First-principles data

Q: What does RPBE//rev-vdW-DF2 give for *CoH(PF3) → *Co(PF3) + *H on CoSi2(111) (Si-terminated) (remark: this method puts whole depositions too far uphill)?
A: The ΔE of reaction with adsorbates at infinite separation is -0.24 eV.

Q: What does rev-vdW-DF2 give for AlH(CH2CHCH2)* dissociation to Al(CH2CHCH2)* + H* on the NiAl(110) surface exposing both Al and Ni (remark: this method puts whole depositions too far uphill)?
A: The ΔE of reaction with adsorbates at infinite separation is -0.12 eV.

Q: What does HSE06-D3(BJ)//r2SCAN+rVV10 give for the reaction O-H* + SiMe3(NMe2) → O-SiMe3* + HNMe2 (SiMe3(NMe2) = (dimethylamino)trimethylsilane) on hydroxylated m-ZrO2(-111) with 4.5 bridging OH/nm² (in-plane cell area 1.33 nm²) (remark: not checked against measurements)?
A: The ΔE, separated reactants → adsorbed products is -1.71 eV, the reaction energy from the separated reactants to the separated products is -1.19 eV and the energy cost of desorbing the volatile by-product is 0.52 eV.

Q: What does rev-vdW-DF2 give for CH2CHCHN(CH2)CH2* → CH2NCH2* + CH2CHCH* on Si-terminated NiSi2(111) (remark: not checked against measurements)?
A: The ΔE of reaction with adsorbates at infinite separation is 0.00 eV.